| formula | symmetry | system | functional | remark | result |
|---|---|---|---|---|---|
| MgAg2GeS4 | I-4 | Sn substituting for Ge, 1 in 5 | hybrid DFT (HSE06) | doubtful: it includes the strain energy of another functional's geometry | substitution energy -0.01 eV |
| SnSeTe | Pnma | - | MACE-MPA-0 (machine-learned potential) | - | V/N 34.7 Å³ per atom |
| Pd3In7 | Im-3m | Pt substituting for Pd, 1 in 12 | BEEF-vdW | - | mean density of states in a window of roughly ±0.4 eV centred on E_F 0.234 states/eV per atom |
| Ir3Ni4 | I4/mmm | Pt substituting for Ir (next to 8 Ir and 4 Ni), 1 in 15 | HSEsol | - | mean density of states in a window of roughly ±0.4 eV centred on E_F 0.760 states/eV per atom |
| Ga4Mn5V | P4/mmm, no. 123 | (110) facet, 4.0 Å film | DFT (LDA) | doubtful | net magnetic moment μ 1.24 μB per atom |
| wolframite-type ScTaO4 | P2/c | H substituting for O (next to 2 Sc and 1 Ta), 1 in 16 | CAM-B3LYP | doubtful | calculated largest gap near E_F 4.820 eV |
| Pt3Co8 | C2/m, no. 12 | - | EAM (force field) | - | bulk modulus 199 GPa |
| AlMn3Nb2 | P63/mmc, no. 194 | (10-10) facet, 8.3 Å film | DFT (r2SCAN) | doubtful | workfunction 4.30 eV |
| CoRb2I4 | P21/m, no. 11 | - | hybrid DFT (HSE06) | - | calculated largest gap near E_F 3.019 eV; calculated occupied-unoccupied gap 3.019 eV; largest local spin magnetic moment μ_spin 2.549 Bohr magnetons |
| Mo3W4 | C2/m, no. 12 | (110) facet, 8.6 Å film | DFT (r2SCAN) | - | surface energy 3.64 J/m^2 |
| ZrS3 (zirconium trisulphide) | P21/m, no. 11 | Li_S (site 1 of 3), 1 in 24 | GFN1-xTB (tight binding) | doubtful: it relaxed to a cell whose proportions differ from the given one's by over 8% | calculated occupied-unoccupied gap 0.000 eV |
| Al6CuAgNi2 | P3m1, no. 156 | - | MACE-MPA-0 (machine-learned potential) | - | elastic modulus C44 59.62 GPa; ν_H 0.285; isotropic aggregate V_P 6.116 km/s; isotropic aggregate V_S 3.355 km/s; elastic-constant Debye temperature T_D 451.4 K |